DFT results

Compound; Functional; log10 of the site-normalized backward rate constant in s⁻¹ at unit coverages, 300 °C; log10 of the fraction of gas-phase collisions with the surface that lead to reaction at 300 °C
elementary step CH4* + * → CH3* + H* on Mo(321); harmonic transition-state theory on RPBE//rev-vdW-DF2; 0.3; -8.2